DFT results

## α-quartz SiO2(0001), fully dehydroxylated, Si–O–Si bridged, etch step (*O)2SiF2 + HF(g) + H2O(g) → (*O)SiF3 + *OH + H2O(g) (HF breaking the Si-O back bond, with H2O as the proton's relay; once the site has reacted with 2 HF), lateral cell size: 1.44 nm²
r2SCAN+rVV10 results
ZPE correction to E_a (adsorbed state → TS): 0.04 eV
zero-point correction to the barrier measured from the separated reactants: 0.21 eV
change in zero-point energy on co-adsorption of the two molecules before they react: 0.16 eV
ΔZPE of reaction (isolated reactants to isolated products): 0.09 eV

## hydroxylated rutile SnO2(110) with 4.7 on-top OH and 4.7 bridging OH per square nanometre, reaction O-H* + Si2Cl6 → O-Si(SiCl3)Cl2* + HCl (first ligand exchange; SiCl3 = trichlorosilyl), 1.29 nm² simulation cell
r2SCAN+rVV10 results
remark: sensitive to the slab's thickness
zero-point vibrational energy (ZPVE) correction to the barrier height, measured from the adsorbed state: 0.00 eV
difference in zero-point energy between the transition state and the separated reactants: 0.02 eV
ΔE_ZPE of adsorption, prior to reaction: 0.02 eV
ΔZPE of reaction (separated reactants → separated products): -0.12 eV

## fluorinated α-Al2O3(0001), with 15.3 F per nm², ligand transfer F* + SiCl4 → Cl* + SiFCl3, which hands Cl to a top Al atom (originally bonded to 3 O and 3 F; already with 2 Cl in place of as many F), 1.37 nm² cell
r2SCAN+rVV10 results
ΔZPE of activation from the adsorbed state: -0.03 eV
ΔZPE‡ (separated reactants → TS): -0.02 eV
zero-point vibrational energy correction to the adsorption energy before reaction: 0.01 eV

## otherwise clean InN(10-10), reaction GeH4(g) + NH2* → NH(GeH3)* + H2(g) (exchange with a surface group; the two bonds swap partners) at a surface In atom, a neighbouring N bears H, 1.61 nm² cell
r2SCAN+rVV10 results
remark: the surface rearranged as it relaxed
ΔZPE of the activation barrier (from an intermediate): -0.12 eV
difference in zero-point energy between the transition state and the separated reactants: -0.09 eV
ΔE_ZPE of adsorption, prior to reaction: 0.03 eV
ΔZPE of reaction (separated reactants → separated products): -0.19 eV

## GaSb (110) surface, otherwise clean, reaction H* + H* → H2(g) (recombinative desorption) at two bonded surface atoms (Ga-H and Sb-H), 1.58 nm² simulation cell
r2SCAN+rVV10 results
change in activation barrier due to zero-point energy: -0.06 eV
ZPE contribution to the reaction energy, taken to the separated products: -0.09 eV

## hydroxylated (001) surface of anatase TiO2, bearing 4.7 terminal OH groups per square nanometre, reaction O-Ti(OiPr)3* → O-TiH(OiPr)2* + Me2C=O (β-hydride elimination; following O-H* + Ti(OiPr)4 → O-Ti(OiPr)3* + iPrOH; the grafted Ti is bonded to one O and one OH of the surface), 1.28 nm² simulation cell
r2SCAN+rVV10 results
remark: the saddle may be that of another motion
change in activation barrier due to zero-point energy: -0.16 eV

## amorphous Si2N2O with 1.7 NH2, 3.4 OH and 3.4 NH per nm², etch step (*O)SiF3 + HF(g) + HF(g) → *OH + HF(g) + SiF4(g) (HF breaking the last Si-O back bond, with a second HF as the proton's relay; once the site has reacted with 2 HF; the site also has a dative bond to *NH2), at the Si that starts bonded to F at 1.64, F at 1.64, F at 1.67, N at 1.75 and O at 1.77 Å, whose 1.77 Å bond breaks, 1.18 nm² cell
r2SCAN+rVV10 results
remark: a proton is already shared or passed in the adsorbed state; one patch of a glass that a learned potential made; one site of one small amorphous model; other bonds change too; the reference surface relaxed to a lower form; the relay never takes the proton; the surface is metastable, as it has a lower form
ZPE correction to E_a (adsorbed state → TS): -0.08 eV

## (2×1)-reconstructed Si0.5Ge0.5(100) surface with each dimer atom terminated by one hydrogen atom, etch step (*Ge)2(*SiH)Ge• + SF4(g) → (*Ge)2(*SiH)GeF + SF3(g) (the dangling bond taking F from SF4), lateral cell size: 1.22 nm²
r2SCAN+rVV10 results
remark: one random arrangement of the alloy
ZPE correction to E_a (adsorbed state → TS): -0.04 eV
zero-point correction to the barrier measured from the separated reactants: -0.04 eV
ΔZPE_ads (before reaction): -0.01 eV

## β-Si3N4(10-10) with 4.5 NH2 and 4.5 NH per nm², etch step (*N)2SiF2 + HCl(g) → (*N)SiClF2 + *NH (HCl breaking the Si-N back bond; once the site has reacted with 1 HF), 1.32 nm² cell
r2SCAN+rVV10 results
remark: a proton is already shared or passed in the adsorbed state; the saddle covers only a later part of the step
ZPE correction to E_a (adsorbed state → TS): -0.03 eV

## a-Ta2O5 surface, OH coverage 4.7 nm⁻², reaction O-H* + O-TiCl3* → (O)2TiCl2* + HCl (later ligand exchange; following O-H* + TiCl4 → O-TiCl3* + HCl; the grafted Ti is bonded to two O and one OH of the surface), 1.27 nm² simulation cell
r2SCAN+rVV10 results
remark: one patch of a glass that a learned potential made
change in activation barrier due to zero-point energy: -0.05 eV

## clean Si0.5Ge0.5(001)-(2×1) surface of a layer commensurate with the silicon lattice (−2.0% in-plane strain), reaction Se (adatom) + Si (top layer) → Se (top layer) + Si (adatom) (an adatom's exchange into the top layer), 2.36 nm² simulation cell
r2SCAN+rVV10 results
remark: one random arrangement of the alloy
change in activation barrier due to zero-point energy: -0.04 eV
zero-point vibrational contribution to the energy of reaction: -0.02 eV

## α-AlF3(01-12), six-coordinated site, ligand transfer F* + Si(CH3)3(NMe2) → NMe2* + SiF(CH3)3, which hands NMe2 to a top Al atom (originally bonded to 6 F), in-plane supercell area: 1.92 nm2
r2SCAN+rVV10 results
ΔZPE of activation from the adsorbed state: -0.03 eV
ΔZPE‡ (separated reactants → TS): -0.02 eV
zero-point vibrational energy correction to the adsorption energy before reaction: 0.01 eV
ΔZPE of reaction (separated reactants → separated products): -0.01 eV

## 2×1-reconstructed Ge(100) with each dimer atom terminated by one H, reaction Ge-H* + WF6 → Ge-F* + WHF5 (ligand's swap with surface hydrogen), 1.28 nm² simulation cell
r2SCAN+rVV10 results
zero-point vibrational energy (ZPVE) correction to the barrier height, measured from the adsorbed state: 0.04 eV
difference in zero-point energy between the transition state and the separated reactants: 0.04 eV
ΔE_ZPE of adsorption, prior to reaction: 0.00 eV
ΔZPE of reaction (separated reactants → separated products): 0.03 eV

## GaN (10-10) surface, otherwise clean, reaction Ga(CH3)3(g) + NH2* → NH(Ga(CH3)2)* + CH4(g) (exchange with a surface group; the two bonds swap partners) at a surface Ga atom, with an H-terminated N neighbour, 1.32 nm² supercell
r2SCAN+rVV10 results
remark: the saddle covers only a later part of the step
zero-point correction to the activation barrier, from the start of the path: -0.18 eV
difference in zero-point energy between the transition state and the separated reactants: -0.05 eV

## (100) face of β-ZrF4, ligand transfer F* + Ga(CH3)3 → CH3* + GaF(CH3)2, which hands CH3 to a top Zr atom (originally bonded to 6 F), in-plane supercell area: 1.54 nm2
r2SCAN+rVV10 results
ΔZPE of activation from the adsorbed state: -0.02 eV
ΔZPE‡ (separated reactants → TS): 0.07 eV
zero-point vibrational energy correction to the adsorption energy before reaction: 0.09 eV
ΔZPE of reaction (separated reactants → separated products): -0.02 eV

## AlN(10-10) with one OH on each top Al and one H on each top N, etch step *NH + HF(g) → F (on 1 Al) + *NH-H (HF splitting its H-F bond), in-plane supercell area: 0.93 nm2
r2SCAN+rVV10 results
remark: the surface is metastable, as it has a lower form
ΔZPE of activation from the adsorbed state: -0.08 eV
ΔZPE‡ (separated reactants → TS): 0.01 eV
zero-point vibrational energy correction to the adsorption energy before reaction: 0.09 eV
zero-point vibrational energy correction to the reaction energy, separated reactants to product: 0.11 eV